Cd2CsP2Rb (space group P-3m1), neutral Rb vacancy (VRb), 24-atom supercell, referenced to the pure elements | GGA-PBEsol (remark: doubtful) | formation energy E_f 1.93 eV
CoInRhSc (space group F-43m), neutral Sc-on-Rh antisite (ScRh), 32-atom supercell, referenced to the pure elements | PET-OMat-S (machine-learned potential) | formation energy E_f 1.89 eV